At the optB86b-vdW level, W2MoN3 (Amm2) (remark: doubtful: it includes the strain energy of another functional's geometry) shows a configurational energy relative to the ordered Imm2 structure containing 50% unlike pairs of 0.143 meV per atom.